With r²SCAN+rVV10, we obtain for the reaction Ga(CH3)3(g) → Ga(CH3)2* + CH3* (dissociative adsorption) at the two atoms of the upper terrace's last dimer (bare Si and bare Si) on Si(001)-(2×1):H surface with SB steps of the rebonded type, bare only at the reaction site (4.73 nm² simulation cell) (remark: not checked against measurements; a bare dimer is flat rather than buckled in some state) an adsorption energy before reaction (negative if bound) of -0.72 eV and a reaction energy (from the separated reactants to the product) of -2.76 eV.